Simulation summary

| Formula | System | Method | Remark | Result |
|---|---|---|---|---|
| amorphous In2O3 | In atom (bonded to 5 O; 3.94 Å from the defect) at interstitial H (charge -1; as a hydroxyl; nearest metals In at 2.6 Å, In at 2.7 Å, In at 2.7 Å, In at 3.2 Å and In at 3.2 Å) | LAK on r2SCAN geometries | such values missed their lab check, which had only other elements; a learned potential made the glass; it may ionize in a larger cell; metals trap two of the electrons, and in HSE06 such forms are almost never as stable as charge +1; includes a lasting rearrangement of the glass | quadrupole coupling C_Q of ¹¹⁵In 281 MHz |
| amorphous In-Ga-Zn oxide (In:Ga:Zn = 2:1:1) | In atom (bonded to 6 O; 3.83 Å from the defect) at an O vacancy (charge +2; the missing O was bonded to 1 In, 1 Ga and 2 Zn; nearest metals Zn at 1.9 Å, Ga at 2.0 Å, In at 2.0 Å, Zn at 2.7 Å and Zn at 3.7 Å) | DFT-r2SCAN | such values missed their lab check, which had only other elements; a learned potential made the glass; includes a lasting rearrangement of the glass | quadrupole coupling C_Q of ¹¹⁵In 169 MHz; field-gradient asymmetry η 0.23 |
| glassy InGaZnO4 | In atom (with a share of the trapped electrons; neighbours O at 2.15, 2.25, 2.29 and 2.31 Å; nearest metal Zn at 2.88 Å; 2.98 Å from the defect) at interstitial H (charge -1; as a hydroxyl; nearest metals Zn at 2.3 Å, Ga at 2.3 Å, Ga at 2.5 Å, Ga at 2.6 Å and Zn at 2.9 Å) | HSE06 on r2SCAN geometries | such values missed their lab check, which had only other elements; a learned potential made the glass; it may ionize in a larger cell; metals trap two of the electrons, and in HSE06 such forms are almost never as stable as charge +1 | quadrupole coupling C_Q of ¹¹⁵In -290 MHz; field-gradient asymmetry η 0.47 |
| amorphous 10:1:1 indium-gallium-zinc oxide | In atom (bonded to 5 O and 1 H; to 5 O without the defect; 2.17 Å from the defect) at an O vacancy holding one H (charge +1; as H on metal; the missing O was bonded to 4 In; nearest metals In at 2.2 Å, In at 2.2 Å, In at 2.3 Å, In at 2.3 Å and In at 3.4 Å) | LAK on r2SCAN geometries | such values missed their lab check, which had only other elements; a learned potential made the glass | quadrupole coupling C_Q of ¹¹⁵In 234 MHz |
| amorphous In-Ga-Zn oxide (In:Ga:Zn = 3:1:2) | In atom (neighbours O at 2.05, 2.15, 2.16 and 2.30 Å; H at 1.85 Å; nearest metal In at 3.22 Å; 1.85 Å from the defect) at an O vacancy holding two H (charge 0; as two H on metals; the missing O was bonded to 2 In, 1 Ga and 1 Zn; nearest metals In at 2.1 Å, In at 2.1 Å, Ga at 2.3 Å, Zn at 2.8 Å and Ga at 3.3 Å) | LAK on r2SCAN geometries | such values missed their lab check, which had only other elements; a learned potential made the glass; includes a lasting rearrangement of the glass | quadrupole coupling C_Q of ¹¹⁵In 160 MHz; field-gradient asymmetry η 0.35 |
| amorphous In-Zn-O with In:Zn = 5:1 | In atom (bonded to 4 O and 1 H; to 5 O without the defect; 2.16 Å from the defect) at an O vacancy holding one H (charge +1; as H on metal; the missing O was bonded to 3 In; nearest metals In at 2.1 Å, In at 2.3 Å, In at 2.5 Å, In at 3.1 Å and In at 3.2 Å) | HSE06 on r2SCAN geometries | such values missed their lab check, which had only other elements; a learned potential made the glass | quadrupole coupling C_Q of ¹¹⁵In 472 MHz |
| amorphous 3:1:1 indium-gallium-zinc oxide | In atom (bonded to 5 O; to 6 O without the defect; 2.01 Å from the defect) at an O vacancy (charge 0; the missing O was bonded to 3 In; nearest metals In at 1.9 Å, In at 1.9 Å, In at 2.0 Å, Ga at 3.5 Å and In at 3.8 Å) | HSE06 on r2SCAN geometries | such values missed their lab check, which had only other elements; a learned potential made the glass; the sign means little, as η is near 1 | quadrupole coupling C_Q of ¹¹⁵In -143 MHz |
| amorphous In-Zn-O with In:Zn = 1:3 | In atom (bonded to 5 O at 2.12 to 2.29 Å), non-defective cell, melt-quench realization 2 | HSE06 on r2SCAN geometries | such values missed their lab check, which had only other elements; a learned potential made the glass | quadrupole coupling C_Q of ¹¹⁵In 285 MHz |
| amorphous 3:2:1 indium-gallium-zinc oxide | In atom (bonded to 4 O at 2.06 to 2.10 Å), non-defective cell, melt-quench realization 2 | r2SCAN with semicore states | such values missed their lab check, which had only other elements; a learned potential made the glass | quadrupole coupling C_Q of ¹¹⁵In 273 MHz |
| amorphous 1:3:2 indium-gallium-zinc oxide | In atom (bonded to 6 O; 3.24 Å from the defect) at interstitial H (charge +1; as a hydroxyl; nearest metals Ga at 2.4 Å, Ga at 2.5 Å, Ga at 2.5 Å, Ga at 2.7 Å and In at 3.2 Å) | LAK on r2SCAN geometries | such values missed their lab check, which had only other elements; a learned potential made the glass | quadrupole coupling C_Q of ¹¹⁵In -296 MHz |
| amorphous In-Ga-O with In:Ga = 2:1 | In atom (bonded to 7 O; to 6 O without the defect; 3.46 Å from the defect) at an O vacancy holding two H (charge 0; as two H on metals; the missing O was bonded to 4 In; nearest metals In at 2.1 Å, In at 2.2 Å, In at 2.6 Å, In at 2.6 Å and In at 3.5 Å) | DFT-r2SCAN | such values missed their lab check, which had only other elements; a learned potential made the glass | quadrupole coupling C_Q of ¹¹⁵In -140 MHz; field-gradient asymmetry η 0.61 |
| amorphous In-Zn-O with In:Zn = 2:1 | In atom (bonded to 5 O at 2.08 to 2.21 Å), non-defective cell, melt-quench realization 2 | DFT-r2SCAN | such values missed their lab check, which had only other elements; a learned potential made the glass | quadrupole coupling C_Q of ¹¹⁵In 213 MHz; field-gradient asymmetry η 0.83 |
| amorphous In-Ga oxide (In:Ga = 3:1) | In atom (bonded to 6 O; 3.88 Å from the defect) at interstitial H (charge -1; as a hydroxyl; nearest metals In at 2.6 Å, In at 2.8 Å, In at 2.8 Å, In at 2.9 Å and Ga at 3.0 Å) | DFT-r2SCAN | such values missed their lab check, which had only other elements; a learned potential made the glass; the structure isn't a minimum in HSE06; it may ionize in a larger cell; metals trap two of the electrons, and in HSE06 such forms are almost never as stable as charge +1; includes a lasting rearrangement of the glass; the sign means little, as η is near 1 | quadrupole coupling C_Q of ¹¹⁵In -114 MHz; field-gradient asymmetry η 1 |
| amorphous In-Zn oxide (In:Zn = 1:1) | In atom (bonded to 5 O; 3.46 Å from the defect) at an O vacancy holding one H (charge +1; as H on metal; the missing O was bonded to 3 In and 1 Zn; nearest metals Zn at 2.0 Å, In at 2.2 Å, In at 2.2 Å, In at 2.7 Å and Zn at 3.3 Å) | DFT-r2SCAN | such values missed their lab check, which had only other elements; a learned potential made the glass | quadrupole coupling C_Q of ¹¹⁵In 228 MHz; field-gradient asymmetry η 0.17 |
| amorphous In-Ga-O with In:Ga = 1:1 | In atom (bonded to 6 O; 3.53 Å from the defect) (the lower in coupling of 2 such) at interstitial H (charge -1; as H on metal; nearest metals Ga at 1.6 Å, In at 1.8 Å, Ga at 3.3 Å, In at 3.3 Å and In at 3.5 Å) | HSE06 on r2SCAN geometries | such values missed their lab check, which had only other elements; a learned potential made the glass; usually not the lowest form at this charge; includes a lasting rearrangement of the glass | quadrupole coupling C_Q of ¹¹⁵In -333 MHz |
| amorphous 1:2:1 indium-gallium-zinc oxide | In atom (with a share of the trapped electrons; neighbours O at 2.23, 2.24 and 2.33 Å; nearest metal Zn at 3.00 Å; 2.3 Å from the defect) at an O vacancy holding one H (charge -1; as H on metal; the missing O was bonded to 3 In and 1 Ga; nearest metals Ga at 2.3 Å, In at 2.3 Å, In at 2.4 Å, In at 2.5 Å and Zn at 3.1 Å) | HSE06 on r2SCAN geometries | such values missed their lab check, which had only other elements; a learned potential made the glass; it may ionize in a larger cell; metals trap two of the electrons, and in HSE06 such forms are almost never as stable as charge +1; includes a lasting rearrangement of the glass | quadrupole coupling C_Q of ¹¹⁵In -288 MHz; field-gradient asymmetry η 0.70 |
| amorphous In-Zn oxide (In:Zn = 1:2) | In atom (neighbours O at 2.06, 2.11, 2.14, 2.17 and 2.20 Å; nearest metal Zn at 2.99 Å; 2.36 Å from the defect) at an O vacancy (charge +2; the missing O was bonded to 3 In and 2 Zn; nearest metals Zn at 2.2 Å, In at 2.4 Å, In at 2.4 Å, Zn at 2.4 Å and In at 2.6 Å) | LAK on r2SCAN geometries | such values missed their lab check, which had only other elements; a learned potential made the glass | quadrupole coupling C_Q of ¹¹⁵In 230 MHz; field-gradient asymmetry η 0.84 |
| amorphous 4:1:1 indium-gallium-zinc oxide | In atom (bonded to 6 O; 3.32 Å from the defect) at an O vacancy holding one H (charge -1; as H on metal; the missing O was bonded to 3 In and 1 Ga; nearest metals In at 1.6 Å, In at 1.7 Å, In at 2.5 Å, In at 3.3 Å and In at 3.4 Å) | DFT-r2SCAN | such values missed their lab check, which had only other elements; a learned potential made the glass; it may ionize in a larger cell; metals trap two of the electrons, and in HSE06 such forms are almost never as stable as charge +1 | quadrupole coupling C_Q of ¹¹⁵In 274 MHz; field-gradient asymmetry η 0.73 |
| amorphous 1:1:2 indium-gallium-zinc oxide | In atom (bonded to 4 O and 1 H; to 5 O without the defect; 2.05 Å from the defect) at an O vacancy holding two H (charge +2; as one H on metal and a hydroxyl; the missing O was bonded to 3 In and 1 Zn; nearest metals Zn at 1.9 Å, In at 2.0 Å, In at 2.3 Å, In at 2.9 Å and Zn at 3.7 Å) | DFT-r2SCAN | such values missed their lab check, which had only other elements; a learned potential made the glass | quadrupole coupling C_Q of ¹¹⁵In 226 MHz; field-gradient asymmetry η 0.49 |
| amorphous In-Ga-Zn oxide (In:Ga:Zn = 1:1:4) | In atom (bonded to 5 O at 2.04 to 2.26 Å), defect-free, quenched sample 2 | r2SCAN with semicore states | such values missed their lab check, which had only other elements; a learned potential made the glass | quadrupole coupling C_Q of ¹¹⁵In -284 MHz |
| amorphous 5:1:3 indium-gallium-zinc oxide | In atom (bonded to 6 O; 3.51 Å from the defect) at interstitial H (charge +1; as a hydroxyl; nearest metals In at 2.5 Å, In at 2.7 Å, Zn at 2.8 Å, In at 2.9 Å and In at 3.0 Å) | LAK on r2SCAN geometries | such values missed their lab check, which had only other elements; a learned potential made the glass | quadrupole coupling C_Q of ¹¹⁵In -174 MHz |
| amorphous 5:1:6 indium-gallium-zinc oxide | In atom (bonded to 5 O; 3.27 Å from the defect) at interstitial H (charge -1; as H on metal; nearest metals In at 1.9 Å, Zn at 1.9 Å, Zn at 3.0 Å, In at 3.1 Å and In at 3.3 Å) | LAK on r2SCAN geometries | such values missed their lab check, which had only other elements; a learned potential made the glass; usually not the lowest form at this charge | quadrupole coupling C_Q of ¹¹⁵In -95 MHz |
| amorphous 2:1:3 indium-gallium-zinc oxide | In atom (bonded to 5 O at 2.07 to 2.20 Å) (the higher in coupling of 2 such), non-defective cell, melt-quench realization 2 | LAK on r2SCAN geometries | such values missed their lab check, which had only other elements; a learned potential made the glass | quadrupole coupling C_Q of ¹¹⁵In 176 MHz |
| amorphous In-Ga-Zn oxide (In:Ga:Zn = 2:2:1) | In atom (bonded to 6 O; 2.67 Å from the defect) at interstitial H (charge -1; as a hydroxyl; nearest metals Ga at 2.3 Å, In at 2.6 Å, In at 2.7 Å, Ga at 2.7 Å and In at 2.9 Å) | HSE06 on r2SCAN geometries | such values missed their lab check, which had only other elements; a learned potential made the glass; the structure isn't a minimum in HSE06; metals trap two of the electrons, and in HSE06 such forms are almost never as stable as charge +1 | quadrupole coupling C_Q of ¹¹⁵In 287 MHz |